{"compound": "hexagonal Sc₂CSe", "space_group": "No. 194", "method": "r2SCAN meta-GGA", "minimum scandium–carbon bond distance d_min [Å]": 2.36, "minimum scandium–selenium bond distance d_min [Å]": 2.75}
{"compound": "monoclinic Zn₃InGaO₆", "space_group": "No. 8", "method": "r2SCAN shifted to the HSE06 gap", "refractive index n (λ → ∞)": 1.92, "clamped-ion dielectric permittivity ε(∞)": 3.70, "index of refraction at 589 nm": 1.98, "optical birefringence (λ → ∞)": 0.009, "Δn at 589 nm": 0.005, "direct optical absorption onset E_onset at 1 μm⁻¹ [eV]": 2.86}
{"compound": "antiperovskite Gd₃AlC", "method": "r2SCAN meta-GGA", "maximum sphere-projected spin moment [μ_B]": 7.00}
{"compound": "triclinic CsCd₂MnBr₈", "space_group": "No. 2", "method": "HSE06 hybrid DFT", "maximum absolute site-projected moment within Mn spheres [μ_B]": 4.00}